DFT results

Q: What does DD-r²SCAN give for an interstitial Mo atom in 4H-SiC (ground-state configuration in each charge state) (remark: not checked against measurements)?
A: The transition level above valence band (+1/0) is 2.04 eV, the pressure coefficient of the transition level's height above the valence band (+1/0) is -3 meV/GPa and the pressure coefficient of the transition level's depth below the conduction band (+1/0) is 6 meV/GPa.

Q: What does scalar-relativistic PBE0 give for a neutral Al atom interacting with a neutral Sb atom in vacuum (lowest state found, referenced to the free atoms) (remark: not checked against measurements)?
A: The interaction energy (1.2 Å apart) is 47.62 eV, the interaction energy (1.3 Å apart) is 32.24 eV, the interaction energy (1.4 Å apart) is 21.82 eV, the interaction energy (1.5 Å apart) is 14.55 eV, the interaction energy (1.6 Å apart) is 9.393 eV and the interaction energy (1.8 Å apart) is 3.173 eV.